{"compound": "tetragonal CdZnS₂", "space_group": "P4̄m2", "method": "PBE0", "theoretical smallest direct gap [eV]": 3.345}
{"compound": "cubic Pb₂TiMoO₆", "space_group": "Fm3̄m", "method": "PBEsol", "formation energy [eV per atom]": -2.11}
{"compound": "cubic yttrium fluoride", "space_group": "Pm3̄m", "method": "PBE", "mean electron effective mass [electron masses]": 0.66}
{"compound": "anatase-type SnO2", "space_group": "I41/amd", "system": "+2.4% biaxial strain in the (001) plane, other dimensions held", "method": "PBEsol", "energy relative to the unstrained cell [meV/atom]": 15.44, "mean in-plane stress, positive in tension [GPa]": 7.353}
{"compound": "TiGeO4", "space_group": "Cmmm", "method": "PBEsol", "volume [Å³ per atom]": 9.9}
{"compound": "CuPt-ordered InGaAs2", "space_group": "R3m", "method": "PET-OMAD-S (machine-learned potential)", "volume [Å³ per atom]": 25.5}
{"compound": "orthorhombic Li₅CoOF₅", "space_group": "Cmmm", "method": "r2SCAN", "net magnetic moment [μB per atom]": 0.24}
{"compound": "BiInSe₂Te", "system": "two-dimensional crystal", "method": "PBE", "mean distance to the nearest neighbour [Å]": 2.855, "height between the outermost atoms [Å]": 7.134, "lattice constant a [Å]": 4.191, "lattice constant b [Å]": 7.276, "mean distance from the In site to its 6 nearest neighbours [Å]": 2.966}
{"compound": "hexagonal Ni₇Al₂Ga₂", "space_group": "P6̄m2", "system": "-1% biaxial strain parallel to (0001)", "method": "LDA", "density of states within about 0.4 eV of the Fermi level [states/eV per atom]": 0.618}
{"compound": "tetragonal InAlP₂", "space_group": "P4̄m2", "system": "-1% biaxial strain parallel to (001)", "method": "PBE", "energy relative to the unstrained cell [meV/atom]": 1.572, "mean in-plane stress, positive in tension [GPa]": -1.078}
{"compound": "trigonal MoVC₂", "space_group": "P3̄m1", "method": "PBE", "density of states within about 0.2 eV of the Fermi level [states/eV per atom]": 0.731, "mean Fermi velocity [10⁵ m/s]": 3.088}
{"compound": "orthorhombic CsAgO", "space_group": "Cmcm", "method": "MACE-MPA-0 (machine-learned potential)", "lowest optical phonon at the zone centre (negative if imaginary) [cm⁻¹]": 25.82}